DFT results

According to PBEsol on HSE06 geometries, the Si–vacancy complex (Si_Al–v_Al) in wurtzite aluminium nitride [#186] (charge +1, spin 3/2, about C1 symmetry, nucleus: Al with 4 N at 1.87 to 1.89 Å, 4.64 Å from the atom with the most spin) (remark: the ground state is unsure; the isotropic part lacks core polarization) has an isotropic ²⁷Al hyperfine coupling a of -7.48 MHz and an axial ²⁷Al hyperfine coupling b (A∥ = a + 2b) of 0.28 MHz.